| Crystal | Space group | Method | Result |
|---|---|---|---|
| NbZrGe | Pnma | r2SCAN | electron occupation of the 4d subshell per zirconium atom 3.0; Zr 4d-band center vs. EF (occupied states) -1.74 eV; electron occupation of the 4d subshell per niobium atom 4.3; Nb 4d-band center vs. EF (occupied states) -1.74 eV; electron occupation of the 4s subshell per germanium atom 1.3; Ge 4s-band center vs. EF (occupied states) -8.95 eV |
| CaCO3 | Pnma | HSE06 | calculated VBM–CBM gap 6.90 eV |
| Pt6ZnSb | Fm-3m | r2SCAN | density of states at the Fermi energy including spin-orbit interaction 0.45 per eV per atom |
| Cu2Pt2Ni5 | C2/m | r2SCAN | maximum ρλ over the transport axes 12.1 ×10⁻¹⁶ Ω m²; spin polarization P of the electric current 61 % |
| La2W2O7(TeO3)2 | P-1 | r2SCAN | minimum W–O interatomic distance 1.75 Å; minimum Te–O interatomic distance 1.85 Å; minimum La–O interatomic distance 2.39 Å |
| BiLa4SbN | Cmcm | r2SCAN+rVV10 | principal EFG component Vzz at the Bi site -12.4 ×10²¹ V/m²; ηQ(Bi) 0.55; abs(CQ) for Bi 126 MHz; highest nuclear quadrupole resonance frequency of bismuth 20.5 MHz; principal EFG component Vzz at the Sb site 5.56 ×10²¹ V/m²; ηQ(Sb) 0.46 |
| Al2Ga2Ba | I4/mmm | r2SCAN | electron occupation of the 5p subshell per barium atom 5.9; Ba 5p-band center vs. EF (occupied states) -13.58 eV; electron occupation of the 4s subshell per gallium atom 1.2; Ga 4s-band center vs. EF (occupied states) -6.18 eV; electron occupation of the 4p subshell per gallium atom 2.3; Ga 4p-band center vs. EF (occupied states) -2.92 eV |
| HfCs2Te3 | Cmcm | r2SCAN+rVV10 | electron occupation of the 5p subshell per cesium atom 6.0; Cs 5p-band center vs. VBM (occupied states) -8.74 eV; electron occupation of the 5d subshell per hafnium atom 2.8; electron occupation of the 5s subshell per tellurium atom 1.8; Te 5s-band center vs. VBM (occupied states) -10.33 eV; electron occupation of the 5p subshell per tellurium atom 4.8 |
| MoMnS4 | P-6m2 | r2SCAN+rVV10 | mean Mn Bader volume 9.1 Å³; mean Mo Bader volume 12.5 Å³; mean S Bader volume 21.3 Å³ |
| ordered Hf1.5Zr0.5Rh | P4mm | r2SCAN | volume-normalised absorption cross-section of a small spherical particle in water over 400–700 nm 13 μm²/μm³; volume-normalised absorption cross-section of a small spherical particle in water over 700–1350 nm 5.6 μm²/μm³ |
| C8H4O6U | C2/c | r2SCAN+rVV10 shifted to the HSE06 gap | direct absorption edge (α = 1 μm⁻¹) 3.70 eV; calculated absorption onset relative to the band gap 0.26 eV; direct absorption edge (α = 10 μm⁻¹) 3.97 eV; coefficient of direct absorption for 589 nm light 0.00 per μm; ideal PCE at 0.5 μm absorber thickness (direct transitions only) 0.8 % |
| SnY6Te2Se3 | C2/m | r2SCAN+rVV10 | unscreened plasma frequency 3.60 eV; rms Fermi velocity ⟨v_F²⟩^(1/2) 5.84 ×10⁵ m/s; ρλ 22.9 ×10⁻¹⁶ Ω m²; lowest plasma frequency ωp 3.18 eV; largest intraband plasma frequency 3.83 eV; ρλ product along the best axis 20.1 ×10⁻¹⁶ Ω m² |